Calculated properties

Task: estimate the r2SCAN+rVV10 result for a surface Ge atom (bonded to 3 Ge, and to Cl of the adsorbate; 0.4 Å below the adsorbate-free surface's top heavy atom) beside reacted GeCl4 (split into Cl2Ge (on Ge) and 2 × Cl (on Ge)) on bare (100)-oriented germanium surface with asymmetric dimers in a primitive (2×2) pattern (adsorption density 0.78 nm⁻²) (remark: other products may be lower).
Answer: d_min(Ge–Ge) 2.46 Å, longest Ge–Ge bond length 2.60 Å and d(Ge–Cl_ads) 2.21 Å